According to G0W0@ωB97X-D3(BJ)//ωB97X-D3(BJ), gaseous HfMe(NMe2)2 (name: bis(dimethylamido)(methyl)hafnium) (remark: not checked against measurements) has a binding energy of occupied level 19 (counted from the highest, with levels of like energy grouped) of 27.1 eV and a binding energy of occupied level 20 (counted from the highest, with levels of like energy grouped) of 39.2 eV. At the r²SCAN with half a core hole level, an O atom (neighbours Ga at 1.86 Å (which has 4 O), Ga at 1.88 Å (5 O), Ga at 2.20 Å (5 O)) in amorphous In-Ga oxide (In:Ga = 1:5) (defect-free, quenched sample 8, 1 eV broadening, energy scale calibrated to ZnO's measured peak) (remark: such values missed their lab check; a learned potential made the glass) shows an onset of the O K-edge absorption (where the cross-section reaches 0.25 Mb) of 532.69 eV, a centroid of the O K-edge absorption (over 528 to 548 eV) of 539.03 eV, a peak energy of the O K-edge absorption (1st of 3 peaks) of 535.1 eV, a peak energy of the O K-edge absorption (2nd of 3 peaks) of 539.2 eV and a peak energy of the O K-edge absorption (3rd of 3 peaks) of 544.5 eV. According to DFT (r2SCAN), an O atom (bonded to 2 Ga and 2 Zn at 1.86 to 2.18 Å) in amorphous multicomponent oxide with In, Ga and Zn cations in a mole ratio of 1:3:2 (defect-free, melt-quenched sample 6) (remark: such values missed their lab check; a learned potential made the glass) has a quadrupole coupling C_Q of ¹⁷O of -2.78 MHz and a field-gradient asymmetry η of 0.27. According to r²SCAN ΔSCF on r²SCAN+rVV10 geometries, a Ga atom (in CH2Ga; bonded to C, and to 3 O of the surface) of the adsorbed product of the step O-GaMe2* → O-Ga(CH2)* + CH4 (earlier: GaMe3 binds at O-H and loses Me as CH4) on hydroxylated β-Ga2O3(010), with 5.8 terminal OH and 5.8 bridging OH per nm² (coverage 0.73 per nm²) (remark: its lab check passed, but had no case like this; its calibration, in a metal, may not carry over; the product may have lower forms) has a core-level Ga 2p3/2 binding energy (from the vacuum level of the adsorbate-free surface, calibrated to one measured line) of 1122.85 eV. According to TASK on r²SCAN geometries, anatase TiO2 (I41/amd) with Sn on 3.12% of the Ti sites (9.1×10²⁰ cm⁻³) (periodic array of neutral dopants, at the undoped r2SCAN lattice, no spin-orbit coupling) (remark: the same calculation in HSE06 missed its lab check) has a theoretical change in the band gap on doping (between the host-like band edges) of 0.055 eV. According to DFT (LDA), the Σ7(321)[-111] symmetric tilt GB of CsCl-type NiAl with Co replacing Ni (with 1.09 solute atoms per square nanometre) (remark: the functionals differ on the solute's moment) has a magnetic moment of the Co solute of 0.00 μB. At the hybrid DFT (HSE06) level, the Al_Si–H_i pair in zirconium(IV) silicate (#141) (charge -1, spin 1/2, about C1 symmetry, nucleus: Al with 4 O at 1.71 to 1.78 Å, part of the defect, 3.86 Å from the atom with the most spin) (remark: this charge is never the stable one) shows a quadrupole coupling eQVzz/h of ²⁷Al of -11.9 MHz, a field-gradient asymmetry η of 0.87 and a net spin on the atom (in its Voronoi cell) of 0.001 electrons. According to r²SCAN on HSE06 geometries, the C_O–Nb_Hf pair in monoclinic hafnium dioxide (#14) (charge +2, spin 1/2, on the O site with 3 Hf at a mean 2.08 Å, about C1 symmetry, nucleus: C with 1 O at 1.40 Å, 1 Nb at 2.02 Å and 1 Hf at 2.30 Å, part of the defect and with the most spin) has a net spin on the atom (in its Voronoi cell) of 0.636 electrons.